DFT results

At the r2SCAN meta-GGA level, Ba5As2P (Ama2, #40) shows a mean distance from P to its 7 nearest neighbours of 3.372 Å.
At the HSE06 hybrid DFT level, Ca2ZnCdAsP (Pm, #6) shows a mean distance from P to its 7 nearest neighbours of 2.818 Å and a mean distance from As to its 7 nearest neighbours of 2.856 Å.